Crystal & Space group & Theory & Remark & Energy of mixing from GaAlSeS and InAlSeS in the P3m1 structure [meV/atom] \\
\hline
InGa$_{2}$Al$_{3}$Se$_{3}$S$_{3}$ & #157 & TPSSh & doubtful: it includes the strain energy of another functional's geometry & 1.200 \\